Computed values

Crystal; Space group; Case; Theory; Result
rutile-type iridium(IV) oxide(100); -; film thickness 4.5 Å; PBE; "mean distance to the nearest neighbour 1.955 Å; distance between the film's outermost nuclei 4.093 Å; shortest distance between two atoms 1.953 Å"
zinc-blende aluminium arsenide(110); -; film thickness 22.3 Å; PBE; "mean distance to the nearest neighbour 2.472 Å; distance between the film's outermost nuclei 20.73 Å; shortest distance between two atoms 2.445 Å"
BiSb₅Se₆Te₃; -; sheet; PBE; "mean distance to the nearest neighbour 2.891 Å; height between the outermost atoms 7.196 Å; lattice constant a 7.215 Å; mean distance from Bi to its 6 nearest neighbours 3.072 Å; mean distance from Sb to its 6 nearest neighbours 2.999 Å"
TiWHf₂C₄(010); No. 12; film thickness 4.8 Å; PBE; "mean distance to the nearest neighbour 2.138 Å; distance between the film's outermost nuclei 3.328 Å; shortest distance between two atoms 2.053 Å"